Simulation summary

## gaseous TaF5(NMe3), name: pentafluoro(trimethylamine)tantalum
binary-encounter-Bethe (BEB) theory on Hartree-Fock orbitals with an ωB97M-V threshold results
remark: not checked against measurements; Hartree-Fock's electronic state may differ from DFT's
peak electron-impact TICS: 16.8 Å²
electron energy at the peak of the ionisation cross section: 103 eV

## Sb adatom on free-standing O-doped 1H-MoS2 monolayer (one upper-face S replaced by O)
rev-vdW-DF2 on r2SCAN+rVV10 geometries results
remark: the same calculation in r2SCAN+rVV10 missed its lab check
E_ads at the most favorable site, referenced to the isolated atom, positive for binding: 0.46 eV
saddle-point energy for passing through, measured from the free-atom limit: 5.53 eV
lowest-energy-site energy with respect to an adatom on the pristine monolayer: 0.03 eV
energy at the top of the pass-through path measured from the adatom state on the pristine monolayer: 6.03 eV

## CaHfO3 crystallized in a perovskite lattice, (001) film at +3% biaxial strain, space group P21/m, pseudocubic axes a ≤ b, single domain at 0 K and fixed strain
PBEsol results
remark: not checked against measurements
out-of-plane dielectric constant between fields of ±1 MV/cm: 23.4
out-of-plane induced polarization at 1 MV/cm: 1.98 μC cm⁻²
stored energy density at an out-of-plane field of 1 MV/cm: 0.99 J/cm³

## extra H atom at an interstitial site near the amorphous SiO2/amorphous InGaZnO4 interface, 5.7 Å into the amorphous SiO2 from interface 1, bonded to 1 O at charge +1, bonded to 1 Si at charge -1
HSE06 results
remark: one site in one model; a metastable level; includes a wider rearrangement of the stack; its depth differs with its charge; this method missed its lab check; includes rebonding
configuration-coordinate difference ΔQ between the 0 and -1 charge states: 19.7 amu^½ Å

## amorphous In-Ga-Zn-O (In:Ga:Zn = 1:4:1), In atom (neighbours O at 2.14, 2.15, 2.17, 2.19, 2.22 and 2.39 Å; nearest metal Ga at 3.04 Å; 4.05 Å from the defect) at an O vacancy holding two H (charge +1; as H2; the missing O was bonded to 1 In and 2 Ga; nearest metals Ga at 2.1 Å, In at 2.5 Å, Ga at 2.6 Å, Ga at 2.9 Å and Ga at 3.4 Å)
HSE06 on r2SCAN geometries results
remark: a learned potential made the glass; this form is never the stable one in HSE06
s-orbital spin population in the atom's PAW sphere: 0.002 electrons
p contribution to the atom's net spin in its projector augmented-wave (PAW) sphere: 0.000 electrons
d-orbital spin population in the atom's PAW sphere: 0.000 electrons

## an O vacancy with added Cl near the interface of amorphous Al2O3 on amorphous InGaZnO4, 2.4 Å into the amorphous InGaZnO4 from interface 1
r2SCAN results
remark: one site in one model; a nearby site is lower; a lower state of another sort isn't counted; a lower structure may be missing; not checked against measurements
Cl binding energy with EF at the valence band edge of a-InGaZnO4 (free-atom reference, positive = bound): 2.05 eV
detachment energy of chlorine as a free atom when the Fermi level lies at midgap of amorphous InGaZnO4: 2.81 eV
detachment energy of chlorine as a free atom when the Fermi level lies at the conduction band edge of amorphous InGaZnO4: 3.56 eV

## amorphous indium zinc oxide with an atomic In:Zn ratio of 1:3, Zn atom (neighbours O at 1.97, 1.97, 2.00 and 2.04 Å; nearest metal Zn at 2.87 Å; 3.69 Å from the defect) at an O vacancy (charge +2; the missing O was bonded to 3 In and 1 Zn; nearest metals In at 2.0 Å, In at 2.2 Å, In at 2.6 Å, Zn at 2.8 Å and Zn at 2.9 Å)
HSE06 ΔSCF on r2SCAN geometries results
remark: not checked against measurements; a learned potential made the glass; includes a lasting rearrangement of the glass; without the cell's charged background, about 0.2 eV higher per unit of positive charge
Zn 2p BE shift vs. mean Zn BE of the defect-free film: 0.11 eV

## Ru (0001), bare, reaction MoCl5 → MoCl4* + Cl* at a full inhibitor layer of butylphosphonic acid (bound by BuPO3H2 → PC4H10O3* + ½ H2; 5.7 per nm²), less one molecule per cell,, 1.57 nm² cell
rev-vdW-DF2//r2SCAN+rVV10 results
remark: not checked against measurements; includes a rearrangement of the surface; its electronic state is in doubt; other bonds change too; the inhibitors move aside, over an unknown barrier; the reference layer relaxed to a lower form
adsorbed-product state energy with respect to the isolated reactants: -2.82 eV

## amorphous In-Ga-Zn-O (In:Ga:Zn = 5:1:3), O atom (bonded to 2 In, 1 Ga and 1 Zn; 2.47 Å from the defect) at an O vacancy (charge 0; the missing O was bonded to 1 Ga and 2 Zn; nearest metals Ga at 1.6 Å, Zn at 1.7 Å, Zn at 1.7 Å, Zn at 3.0 Å and Zn at 3.2 Å)
HSE06 on r2SCAN geometries results
remark: such values missed their lab check; a learned potential made the glass
¹⁷O C_Q: -2.86 MHz

## Ruddlesden-Popper-type Ca2ZrO4, (001) film at +2% biaxial strain, space group Pbca, the ideal Ruddlesden-Popper cell's axes a ≤ b, single domain at 0 K and fixed strain
PBEsol results
remark: not checked against measurements
out-of-plane dielectric constant between fields of ±1 MV/cm: 14.4
out-of-plane induced polarization at 1 MV/cm: 1.19 μC cm⁻²
stored energy density at an out-of-plane field of 1 MV/cm: 0.59 J/cm³

## the reaction H2O* + F* → HF* + OH* on Rh(211)
RPBE//rev-vdW-DF2 results
remark: the saddle is mainly another motion than the bond's breaking
transition-state energy relative to the separately adsorbed reactants: 0.24 eV

## low-density amorphous InGaZnO4 (5.24 g/cm³), O atom (neighbours Ga at 1.84 Å (which has 4 O), Zn at 1.88 Å (3 O), In at 2.15 Å (5 O); 2.98 Å from the defect) at an O vacancy (charge +2; the missing O was bonded to 1 In, 1 Ga and 1 Zn; nearest metals In at 2.2 Å, Zn at 2.2 Å, Ga at 2.8 Å, Zn at 3.1 Å and In at 3.5 Å), 1 eV broadening, energy scale calibrated to ZnO's measured peak
r2SCAN with a full core hole results
remark: not checked against measurements; a learned potential made the glass; includes a lasting rearrangement of the glass
cross section at the 1st of 4 maxima in the O K-edge NEXAFS spectrum: 1.11 Mb
O K-edge absorption cross section at the 2nd of 4 peaks: 0.77 Mb
photoabsorption cross-section σ at the 3rd of 4 O K-edge peaks: 0.53 Mb
O K-edge absorption cross section at the 4th of 4 peaks: 0.47 Mb